formula; symmetry; case; theory; remark; result
AsNb; P-6m2; -; GGA-PBEsol; -; "product of resistivity and electron mean free path in the ab plane 67.31 10⁻¹⁶ Ω m²; ρ_0 × λ (∥ c) 36.70 10⁻¹⁶ Ω m²"
O2S; P212121; under an applied pressure of 8 GPa; r²SCAN+D3(BJ); -; "distance from O to its farthest first-shell neighbor 1.452 Å; relative change in volume ΔV/V_0 -27.04 %"
BiNaO2; C2/c; -; PET-OMAD-S (machine-learned potential); -; "mean κ_lat (T = 300 K) 2.017 W m-1 K-1; lattice thermal conductivity (κ_xx + κ_yy + κ_zz)/3 at room temperature with one isotope per element 2.018 W m-1 K-1"
AgCaInSe3; Cm; -; r²SCAN; doubtful; m_h* (harmonic average over directions) 0.793 m_e